First-principles data

K2BiAs [#19] | r²SCAN+rVV10 | B0 18 GPa
C2O2N2S2 [#15] | an optimally tuned hybrid (PBE-based) | theoretical band gap indirectness (E_dir − Eg) from the optimally tuned hybrid 0.00 eV | SR exact-exchange weight from optimal tuning 30.3 % | Wannier function spread (tuning orbital) 1.96 Å²
TlBa2TaO6 [#12] | DFT-r2SCAN | crystal density 8.40 g/cm3 | crystal binding energy relative to isolated atoms 5.79 eV per atom
LiOH [#129] | DFT-HSE06 | theoretical VBM–CBM gap 5.94 eV
Sc3MgAu2In3 [#189], ISPIN = 1 | DFT-r2SCAN | shear modulus 43 GPa | Young's modulus 110 GPa
BaGeO2Te [Ima2] | r²SCAN+rVV10 | crystal density 5.02 g/cm3 | energy above the convex hull of competing phases 80 meV per atom | crystal binding energy relative to isolated atoms 4.83 eV per atom
Li5CuSbAs [#51] | r²SCAN+rVV10 | net spin moment 0.00 μB/atom
CaNi3B2 [#191] | DFT-r2SCAN | volume 10.9 Å^3/atom